Computed values

formula, space group, case, functional, calculated occupied-unoccupied gap [eV]
Cd2SSe, "P-1, triclinic", "Br substitutional on S (Br_S) (site 1 of 2), 1-in-9 replacement", PBEsol, 0.000